Calculated properties

Formula; Symmetry; System; Theory; Remark; Result; experiment
Ni2GeSi; Pmc21; -0.5% uniaxial strain along [010]; DFT-PBE; -; "density of states within about 0.2 eV of the Fermi level 0.299 states/eV per atom; energy relative to the unstrained cell 0.095 meV/atom; uniaxial stress, positive in tension -0.611 GPa"; -
Mo2 Si2 Zr1; I4/mmm; -; DFT-PBEsol; -; density of states within about 0.2 eV of the Fermi level 0.897 states/eV per atom; -
Bi2 Sc3 V3; Amm2; at 2 GPa; rSCAN; doubtful; density of states within about 0.2 eV of the Fermi level 1.060 states/eV per atom; -
C3 Ge1 Pb3 Sn1; P3m1; -; optB86b-vdW; -; density of states within about 0.2 eV of the Fermi level 0.212 states/eV per atom; -
Al1 Cu1 Ni1; I4mm; -; LDA (VWN); -; "density of states within about 0.2 eV of the Fermi level 0.439 states/eV per atom; mean Fermi velocity 6.645 10⁵ m/s"; -
Au; Im-3m; -; DFT (LDA); doubtful; density of states within about 0.2 eV of the Fermi level 0.279 states/eV per atom; -
Ag1 In1 O6 V2; P4/mmm; -; DFT-PBE; -; "density of states within about 0.2 eV of the Fermi level 0.384 states/eV per atom; spin polarisation near the Fermi level -4.49 %"; -
tungsten; -; -; DFT (LDA); -; "density of states within about 0.2 eV of the Fermi level 0.454 states/eV per atom; mean Fermi velocity 8.468 10⁵ m/s; shear modulus (Hill average) 160.5 GPa; Young's modulus (Hill average) 416.1 GPa; elastic constant C11 575.6 GPa; elastic constant C12 222.5 GPa"; shear modulus 161 GPa (bcc), Young's modulus 410 GPa (bcc, 293 K), C11 523.3 GPa (single crystal, 298 K), C12 198 GPa (bcc, single crystal, 298 K)